DFT results

Within MACE-MPA-0 (machine-learned potential), Ti<sub>6</sub>PdPt in Pm-3 is found to have a volume per atom of 16.0 Å^3/atom.